Computed values

Calculations on the hexagonal Ag₃Te (11-20) surface (space group P6₃/mmc) (slab thickness = 9.2 Å) with AM05 (remark: doubtful: it includes the strain energy of another functional's geometry) yield a surface energy of 0.51 J/m². Calculations on the tetragonal ZnFe (110) surface (space group P4/mmm) (slab thickness = 7.1 Å) with HSE06 (remark: doubtful: it includes the strain energy of another functional's geometry) yield a surface energy of 1.59 J/m². Calculations on the orthorhombic Ga₅N₂P₃ (100) surface (space group Imm2) (slab thickness = 7.1 Å) with r2SCAN yield a surface energy of 0.78 J/m². Calculations on the monoclinic Ag₅Au₆Ge (010) surface (space group C2/m) (slab thickness = 13.0 Å) with MACE-MPA-0 (machine-learned potential) yield a surface energy of 0.81 J/m². With r2SCAN, we obtain for the orthorhombic NiZrSi₂ (001) surface (space group Cmcm) (slab thickness = 9.6 Å) a surface energy of 1.58 J/m². With PBEsol, we obtain for the tetragonal Sc₂Y₂CSb₂ (100) surface (space group I4/mmm) (slab thickness = 4.4 Å) a surface energy of 1.24 J/m². Calculations on the (110) surface of VW8 (space group I4/mmm) (6.6 Å film) with PBEsol yield a surface energy of 3.61 J/m². With EAM (force field), we obtain for the (010) surface of Co2PtNi3 (space group Amm2) (7.7 Å film) a surface energy of 2.38 J/m².